Simulation summary

YCoFeO5 (#14); r2SCAN+U; atomic volume: 10.9 Å3/atom
FeCuZn3 (#11); r2SCAN meta-GGA; atomic volume: 12.9 Å3/atom
HfCoNiAl (#216); r2SCAN meta-GGA; atomic volume: 13.9 Å3/atom
SmZnSn (#194); r2SCAN meta-GGA; atomic volume: 24.0 Å3/atom
Fr2LiSbBr6 (#225); r2SCAN+rVV10; atomic volume: 33.7 Å3/atom
NiPd14Sb (#38); r2SCAN meta-GGA; atomic volume: 15.1 Å3/atom
WMoTe3Se (#156); r2SCAN+rVV10; atomic volume: 24.3 Å3/atom
Ba2Au2In (Cmmm); r2SCAN meta-GGA; atomic volume: 31.8 Å3/atom
Sc6Al2CN (#225); r2SCAN meta-GGA; atomic volume: 17.6 Å3/atom
LaIrPdGe2 (P4/nmm); r2SCAN meta-GGA; atomic volume: 19.0 Å3/atom
MoTeS (#160); r2SCAN+rVV10; atomic volume: 21.4 Å3/atom
V9Mn4Ru11 (#65); r2SCAN meta-GGA; atomic volume: 13.6 Å3/atom
GdPdH4 (Cmcm); r2SCAN meta-GGA; atomic volume: 9.6 Å3/atom
NaNiFeF6 (#163); r2SCAN+U; atomic volume: 12.6 Å3/atom
Ni7IrZn4 (P-1); r2SCAN meta-GGA; atomic volume: 11.5 Å3/atom
Ga7Al2 (P-31m); r2SCAN meta-GGA; atomic volume: 17.3 Å3/atom
CdSb4Se7 (#164); r2SCAN+rVV10; atomic volume: 26.4 Å3/atom
K2CaSi2O5(CO3) (#182); r2SCAN meta-GGA; atomic volume: 14.1 Å3/atom
Ba3Pd7In2 (#166); r2SCAN meta-GGA; atomic volume: 21.9 Å3/atom
C11H18N4O2S2 (#2); r2SCAN+rVV10; atomic volume: 8.8 Å3/atom
La2Ir2Zn3 (#12); r2SCAN meta-GGA; atomic volume: 20.2 Å3/atom
C30H30Cl10N6Pu (P-1); r2SCAN+rVV10; atomic volume: 11.8 Å3/atom
Cs2ScSe3 (#63); r2SCAN+rVV10; atomic volume: 35.4 Å3/atom
Rb2ZrTe3 (#15); r2SCAN+rVV10; atomic volume: 40.9 Å3/atom
Mg3ZrPt2 (#26); r2SCAN meta-GGA; atomic volume: 18.7 Å3/atom
C15H9F3O2 (#4); r2SCAN+rVV10; atomic volume: 10.1 Å3/atom
Pd5Bi2 (C2/m); r2SCAN meta-GGA; atomic volume: 18.1 Å3/atom
Ba2PaAs3 (C2/m); r2SCAN+rVV10; atomic volume: 31.7 Å3/atom
UZrS3 (#62); r2SCAN meta-GGA; atomic volume: 20.4 Å3/atom
La2Pd4AuGe3 (P-4m2); r2SCAN meta-GGA; atomic volume: 19.9 Å3/atom
Sr2CoCmO6 (#2); r2SCAN+U; atomic volume: 13.5 Å3/atom
CsRbHfO3 (#15); r2SCAN meta-GGA; atomic volume: 21.2 Å3/atom